{"compound": "La2Fe3(10-10) slab", "space_group": "P-3m1, #164", "system": "3.5 Å film", "method": "HSE", "remark": "doubtful: it includes the strain energy of another functional's geometry", "specific surface energy [J m-2]": 1.06}
{"compound": "ordered In0.25Ga0.75P0.75Sb0.25(11-20) slab", "space_group": "P3m1, #156", "system": "10.1 Å film", "method": "PET-OMat-S (machine-learned potential)", "specific surface energy [J m-2]": 0.42}
{"compound": "Mg2IrSi2(100) slab", "space_group": "P4/mbm, #127", "system": "12.4 Å film", "method": "MS1", "remark": "doubtful: it includes the strain energy of another functional's geometry", "specific surface energy [J m-2]": 1.72}
{"compound": "ordered CdS0.75Se0.25(110) slab", "space_group": "Pmn21, #31", "system": "10.9 Å film", "method": "MACE-MPA-0 (machine-learned potential)", "specific surface energy [J m-2]": 0.28}
{"compound": "Mg8Bi(101) slab", "space_group": "I4/mmm, #139", "system": "12.1 Å film", "method": "optB86b-vdW", "remark": "doubtful: it includes the strain energy of another functional's geometry", "specific surface energy [J m-2]": 0.76}
{"compound": "ZrPd5Zn4(101) slab", "space_group": "P4/mmm, #123", "system": "11.8 Å film", "method": "BEEF-vdW", "remark": "doubtful: it includes the strain energy of another functional's geometry", "specific surface energy [J m-2]": 1.45}
{"compound": "PtPd8(001) slab", "space_group": "I4/mmm, #139", "system": "3.9 Å film", "method": "EAM (force field)", "specific surface energy [J m-2]": 1.77}
{"compound": "CaAuAs(11-20) slab", "space_group": "P-6m2, #187", "system": "15.2 Å film", "method": "HSE", "remark": "doubtful: it includes the strain energy of another functional's geometry", "specific surface energy [J m-2]": 0.80}
{"compound": "Pt2PdNi3(11-20) slab", "space_group": "P3m1, #156", "system": "8.0 Å film", "method": "WC", "remark": "doubtful: it includes the strain energy of another functional's geometry", "specific surface energy [J m-2]": 2.39}
{"compound": "D019 WIr3(10-10) slab", "system": "4.8 Å film", "method": "r²SCAN", "specific surface energy [J m-2]": 3.11}
{"compound": "U2BiN2", "space_group": "I4/mmm", "system": "(101) surface, 11.0 Å film", "method": "GGA-PBEsol", "specific surface energy [J m-2]": 1.41}
{"compound": "MgPb2SSe2", "space_group": "P3m1", "system": "(11-20) surface, 8.2 Å film", "method": "r²SCAN+rVV10+SOC", "remark": "doubtful: it includes the strain energy of another functional's geometry", "specific surface energy [J m-2]": 0.41}
{"compound": "Co3Ga2Al(110) slab", "space_group": "P4/mmm, #123", "system": "4.0 Å film", "method": "GGA-PBEsol", "specific surface energy [J m-2]": 2.09}
{"compound": "ordered Ga0.2Al0.8P0.8As0.2(100) slab", "space_group": "Imm2, #44", "system": "7.8 Å film", "method": "GGA-PBEsol", "specific surface energy [J m-2]": 0.93}
{"compound": "Ca3Mg2In3(010) slab", "space_group": "Immm, #71", "system": "9.8 Å film", "method": "r²SCAN", "specific surface energy [J m-2]": 0.62}
{"compound": "SiC(010) slab", "space_group": "Amm2, #38", "system": "12.6 Å film", "method": "r²SCAN+rVV10", "specific surface energy [J m-2]": 2.71, "expt.": "SiC (phase not stated): mean surface energy 2.8 J/m² (ceramic)"}